Calculated properties

Compound; Symmetry; System; Method; Remark; Result
4H-carborundum; -; C-site Cl complexed with Si-site vanadium, 4H polytype, charge 0, spin 1, on the quasi-cubic site of C and the quasi-cubic site of Si, about Cs symmetry, nucleus: V with 4 C at 1.98 to 2.46 Å and 1 Cl at 2.35 Å, part of the defect and with the most spin; r2SCAN on HSE06 geometries; -; Voronoi atomic spin population ρ 1.747 electrons
amorphous Si3N4 with surface NH2 (4.3 nm⁻²) and NH (4.3 nm⁻²); -; band of the scissor of NH2 bonded to Si (2 modes per cell) at the reacting site after the step N-H* + Hf(NMe2)4 → N-Hf(NMe2)3* + HNMe2, cell area 1.2 nm²; r2SCAN+rVV10; "such values missed their lab check in r2SCAN+rVV10; one small patch, and a learned potential made the glass; the product may have lower forms"; "intensity-weighted average harmonic wavenumber 1539 cm^-1; harmonic freq. (deuterated, H → D) 1156 cm^-1"
gaseous GeMe2(vinyl); -; name: dimethyl(vinyl)germanium; G0W0@ωB97X-D3(BJ)//ωB97X-D3(BJ); not checked against measurements; "electron binding energy of occupied level 1, numbered downward from the highest with degenerate levels taken together 7.3 eV; electron binding energy of occupied level 2, numbered downward from the highest with degenerate levels taken together 10.1 eV; electron binding energy of occupied level 3, numbered downward from the highest with degenerate levels taken together 10.5 eV; electron binding energy of occupied level 4, numbered downward from the highest with degenerate levels taken together 10.7 eV; electron binding energy of occupied level 5, numbered downward from the highest with degenerate levels taken together 10.9 eV; electron binding energy of occupied level 6, numbered downward from the highest with degenerate levels taken together 13.6 eV"
amorphous phase of In-Ga-Zn-O with 4:1:1 cation stoichiometry; -; "Ga atom (neighbours O at 1.91, 1.94, 2.01 and 2.08 Å; H at 1.55 Å; nearest metal In at 3.04 Å; 1.55 Å from the defect) at interstitial H (charge -1; as H on metal; nearest metals Ga at 1.6 Å, In at 2.8 Å, In at 3.1 Å, In at 3.3 Å and Ga at 3.3 Å)"; HSE06 ΔSCF on r2SCAN geometries; "not checked against measurements; a learned potential made the glass; usually not the lowest form at this charge; without the cell's charged background, about 0.2 eV higher per unit of positive charge"; Ga 2p BE shift vs. mean Ga BE of the defect-free film -0.75 eV
sinoite (disilicon dinitride oxide); -; N on the O site (NO), net magnetization 1 μB (q = 0), 0 μB (q = -1); DD-r2SCAN; such values missed their lab check; "reorganisation energy λ for q = 0, starting at the q = -1 equilibrium geometry 1.14 eV; S (q = 0, from the q = -1 geometry) 17; effective vibrational quantum ħΩ at charge 0 along the generalized coordinate Q between charge states 0 and -1 60 meV; reorganisation energy λ for q = -1, starting at the q = 0 equilibrium geometry 1.17 eV; S (q = -1, from the q = 0 geometry) 17; effective vibrational quantum ħΩ at charge -1 along the generalized coordinate Q between charge states 0 and -1 60 meV"
CNTi2; I41/amd; vacancy-assisted Pd migration, atomically ordered alloy, impurity substituting for titanium and paired with a vacant titanium site; r2SCAN; this method missed its lab check; extrinsic diffusion activation energy (fixed vacancy concentration) 3.46 eV
AlH(CH3)2* → AlH(CH3)* + CH3* on Br-precovered (8.6 nm⁻²) Al/Sc-terminated Al3Sc(111); -; surface cell area 1.16 nm²; rev-vdW-DF2; "this method missed its lab check on clean surfaces' barriers; no saddle, and the path may rise further"; "maximum energy along the proposed reaction path, relative to the adsorbed reactant 1.76 eV; barrier along the proposed path, relative to the gas-phase reactant 0.96 eV"
a 2-atom Pd cluster on Si(100)-(2×1), with one H on each dimer atom; -; lowest form found, including any reaction with the surface; rev-vdW-DF2; "the same calculation in r2SCAN+rVV10 missed its lab check; an atom lies within the surface; it reacts with the surface, and a lower structure may well be missing"; "energy gain per atom on clustering of isolated adatoms (positive if clustering is favourable) -0.01 eV; E_form per atom (vs. bulk metal) 0.44 eV; energy released per atom on forming the adsorbed cluster from free gas-phase atoms (positive if exothermic) 3.58 eV"
bare W(110); -; reaction NH3 → NH2* + H* (dissociative adsorption), 1.13 nm² cell; rev-vdW-DF2//r2SCAN+rVV10; not checked against measurements; "reactant adsorption energy (negative if bound) -1.21 eV; E(product) − E(separated reactants) -2.06 eV"
[MoO(C6H4O2)(C6H5O2)2]⁰(aq); -; "distorted octahedral, singlet, ligand bound by 4 phenolic O and 1 phenolic OH, protonated at coordinated phenolic O and phenolic O; ligand, in any protonation state: catecholate"; B3LYP-D4/C-PCM with no outer waters; -; "shortest bond length from Mo to the ligand's phenolic O 1.898 Å; longest bond length from Mo to the ligand's phenolic O 1.971 Å; bond length from Mo to the ligand's phenolic OH 2.425 Å; length of the terminal Mo–oxo bond 1.691 Å"
amorphous Ga-Zn mixed oxide with a molar Ga-to-Zn ratio of 1:5; -; O atom (neighbours Zn at 1.92 Å (which has 3 O), Zn at 1.95 Å (4 O), Zn at 2.01 Å (4 O), Zn at 2.20 Å (4 O)), defect-free, melt-quenched sample 2, broadened by 1 eV, energy scale aligned to the experimental peak of ZnO; LAK with a full core hole on r2SCAN geometries; "not checked against measurements; a learned potential made the glass"; "absolute height of the 1st of 3 peaks in the oxygen K-edge absorption spectrum 1.09 Mb; O K-edge XAS intensity at the top of peak 2 of 3 (as a cross section) 0.93 Mb; O K-edge absorption cross section at the 3rd of 3 peaks 0.46 Mb"
tetragonal (P42/nmc) ZrO2 with Y on 9.38% of the cation sites and V on 9.38% of the cation sites; -; stress-free, one quasi-random Zr26Y3V3O64 cell; r2SCAN+rVV10; "this method missed its lab check; the polar phase is strongly distorted"; energy above the polar orthorhombic phase (Pca2_1) -45.7 meV per formula unit
amorphous In-Zn mixed oxide with a molar In-to-Zn ratio of 5:1; -; "O atom (neighbours In at 2.11 Å (which has 5 O), In at 2.14 Å (5 O), In at 2.20 Å (5 O); 3.22 Å from the defect) at an O vacancy (charge +2; the missing O was bonded to 3 In; nearest metals In at 2.3 Å, In at 2.5 Å, In at 3.0 Å, In at 3.6 Å and In at 3.7 Å)"; r2SCAN; "not checked against measurements; a learned potential made the glass; includes a lasting rearrangement of the glass; without the cell's charged background, about 0.2 eV higher per unit of positive charge; with the core hole its sign may differ"; "initial-state oxygen 1s core-electron binding energy minus its mean value in the film without defects -0.03 eV; change in the atom's initial-state O 1s binding energy on introducing the defect -0.56 eV"
zircon-type hafnium(IV) silicate; -; B-Ti pair (BSi–TiHf), charge 0, spin 1/2, about Cs symmetry, nucleus: O with 1 Ti at 2.03 Å, 1 B at 2.27 Å and 1 Hf at 2.31 Å, with the most spin; PBEsol on HSE06 geometries; a lower, rearranged state exists; "isotropic ¹⁷O HFCC -23.2 MHz; axial component of the ¹⁷O hyperfine tensor, (A∥ − A_iso)/2 -109 MHz; C_Q(¹⁷O) -11.8 MHz; Voronoi atomic spin population ρ 0.775 electrons"
Si2Cl6 adsorbed on Ni-terminated δ-Ni2Si(100) (axes b < a < c) precovered with 13.4 Si per nm²; -; surface cell area 1.05 nm²; r2SCAN+rVV10//rev-vdW-DF2; "the same calculation in rev-vdW-DF2 missed its lab check on clean surfaces; it binds differently on the clean surface"; change in adsorption energy relative to the clean surface (positive = weaker binding) 0.73 eV
•Si≡O3 defect near the interface of SiO2 on Si-strained Si0.75Ge0.25(110); -; 4.3 Å into the amorphous SiO2 from interface 2, total charge 0, reaction: Si• + H2S → Si-SH + H; r2SCAN+rVV10; "one path at one site in one model; the bonds that change differ from those named; an end point may not be fully relaxed; may include a change elsewhere in the stack; only one step of a longer route, starting from an intermediate; not checked against measurements"; reverse barrier 0.34 eV